Simulation summary

formula  symmetry  system  functional  remark  result
gas-phase reaction AlH(CH3)2 + (CH3)2NNH2 → AlH(CH3N(CH3)NH)(CH3) + CH4  -  -  CCSD(T)//ωB97X-D3(BJ)  the same calculation in ωB97M-V missed its lab check on activation energies  enthalpy barrier at 298 K with respect to the free reactants on the singlet potential energy surface 11.9 kJ/mol
monoclinic (P21/c) HfO2 with Pr on 18.8% of the cation sites and compensating vacancies on 4.69% of the O sites  -  stress-free, one quasi-random Hf26Pr6O61 cell  r2SCAN+rVV10  -  mean Born effective charge on Pr atoms 4.13 e; mean Born effective charge on Hf atoms 5.02 e; mean Born effective charge on O atoms -2.55 e
CMo  P-6m2  substitutional Bi impurity at the Mo site  RPBE on r2SCAN geometries  not checked against measurements  solution energy of Bi relative to bulk Bi and bulk Mo 7.56 eV
bare Si(100), with buckled dimers (p(2×2))  -  one impact of a neutral 25 eV Cl atom, incident along the normal, on a line that passes 1.79 Å from Si at the top and 0.84 Å from Si 1.4 Å below the top, slab at 0 K  DFT (r2SCAN)  not checked against measurements; not converged with the k-mesh; one trajectory, not a mean; too near zero to tell its sign  net energy change after the Cl impact: relaxed slab with the Cl plus whatever left it at rest, minus pristine slab plus free Cl -0.36 eV
the reactant complex of the gas-phase protolysis VCl4 + H2O2 → V(OOH)Cl3 + HCl  -  doublet  PBE0-D3(BJ)//ωB97X-D3(BJ)  not checked against measurements  H<sub>rel</sub> (298 K, separated reactants as zero) -32.5 kJ/mol
amorphous InGaZnO4 with 6.9 OH per nm²  -  reaction O-ZnMe* + H2O → O-Zn(OH)* + CH4 (co-reactant's ligand exchange; following O-H* + ZnMe2 → O-ZnMe* + CH4; the grafted Zn is bonded to two O of the surface), 1.16 nm² cell  r2SCAN+rVV10  one patch of a glass that a learned potential made  ZPE correction to the activation energy relative to the adsorbed state -0.12 eV; ΔZPE (separated reactants → transition state) -0.01 eV; zero-point vibrational energy (ZPVE) correction to the adsorption energy prior to reaction 0.11 eV; ΔE<sub>ZPE</sub> of reaction, separated products minus separated reactants 0.08 eV
LiF(100)  -  ligand transfer F* + HBr → Br* + HF, which hands Br to a top Li atom (originally bonded to 5 F), 1.18 nm² cell  HSE06-D3(BJ)//r2SCAN+rVV10  not checked against measurements  adsorption energy before reaction (negative if bound) -0.39 eV; overall reaction energy, separated reactants to separated products 0.06 eV; E(adsorbed products) − E(separated reactants) -0.30 eV; product desorption energy 0.37 eV
hydroxyl-covered monoclinic HfO<sub>2</sub>(001) with a bridging OH density of 7.6 × 10¹⁴ cm⁻²  -  C atom (bonded to H, 2 C and Hf) of intact adsorbed HfCp(NMe2)3, coverage 0.95 per nm²  r2SCAN ΔSCF on r2SCAN+rVV10 geometries  not checked against measurements; partly dissociated, with a bond stretched by over 18%; at best metastable, as a reacted form is lower  C 1s chemical shift ΔE<sub>b</sub> against C with H, 2 C and Hf neighbours in HfCp(NMe2)3 vapour -1.34 eV; initial-state part of the C 1s shift (relative to C bonded to H, 2 C and Hf in gaseous HfCp(NMe2)3) -0.22 eV; final-state part of the C 1s core-level shift relative to C bonded to H, 2 C and Hf in gas-phase HfCp(NMe2)3 -1.12 eV
MgO  Fm-3m  pair made of a substitutional Li impurity at the Mg site and a substitutional B impurity at the Mg site, charge 0, Cs symmetry, local vibrational mode: the 2nd highest of 4  DFT (r2SCAN)  -  fraction of the mode's kinetic energy localized on the defect's B atom 0.72; squared amplitude of the normalised mass-weighted eigenvector on one O atom at a distance of 1.43 Å from the defect B 0.08; fraction of the mode's kinetic energy on an O atom 1.40 Å from the defect's B (larger fraction of 2 such atoms) 0.08; mode kinetic energy fraction on O at 1.40 Å from the defect B atom (lower value of 2 such neighbors) 0.08; angular deviation from ⟨111⟩ of the motion of the boron atom in the defect 21 degrees
non-crystalline In–Ga–Zn oxide with [In]:[Ga]:[Zn] = 3:2:1  -  O atom (neighbours Ga at 1.94 Å (which has 5 O), Ga at 2.08 Å (6 O), In at 2.14 Å (6 O), In at 2.29 Å (6 O)), defect-free, quenched sample 5, 1 eV broadening, energy scale calibrated to ZnO's measured peak  r2SCAN with half a core hole  not checked against measurements; a learned potential made the glass  O K-edge XANES peak height (absolute cross section, peak 1 of 2) 1.11 Mb; maximum cross-section σ<sub>max</sub> of O K-edge absorption peak 2 of 2 1.35 Mb
Mo/o-Hf<sub>0.5</sub>Zr<sub>0.5</sub>O<sub>2</sub>/Mo stack in short circuit ((001)-oriented Pca2_1 film, (110)-oriented metal)  -  8 cation planes thick, ordered alloy, bcc Mo strained to fit the film, single domain, polarization counted from cubic fluorite, with In in place of all the outermost cations and 1/2 O removed for each outermost cation at its top interface, polarized toward the top interface, planes counted from the interface that the polarization points away from  r2SCAN+rVV10  not checked against measurements; an interface reacted  DOS at the Fermi level in cation layer 1 0.084 per eV per cation; DOS at the Fermi level in cation layer 2 0.0044 per eV per cation; DOS at the Fermi level in cation layer 3 0.00023 per eV per cation; DOS at the Fermi level in cation layer 4 1.8e-05 per eV per cation; DOS at the Fermi level in cation layer 5 4.8e-05 per eV per cation; DOS at the Fermi level in cation layer 6 0.00056 per eV per cation
rutile SnO2  P42/mnm  N on O's site next to Zn on Sn's site, charge -2, spin 1/2, about C2v symmetry, nucleus: Sn with 6 O at 2.02 to 2.07 Å, 4.72 Å from the atom with the most spin  PBEsol on HSE06 geometries  the isotropic part lacks core polarization  isotropic ¹¹⁹Sn hyperfine coupling constant A<sub>iso</sub> 71.7 MHz; ¹¹⁹Sn dipolar hyperfine coupling T (A∥ = a<sub>iso</sub> + 2T) 0.85 MHz